First-principles data

r2SCAN meta-GGA predicts that Mg_i in α-Al2O3 (charge state +2) has a distance between Mg and its 6 nearest O neighbours of 1.94 angstrom, a Mg–O stretching force constant for the 6 nearest O neighbors of 6.6 eV/Å², a distance between Mg and its 2 nearest Al neighbours of 2.27 angstrom and a Mg–Al stretching force constant for the 2 nearest Al neighbors of 10.9 eV/Å².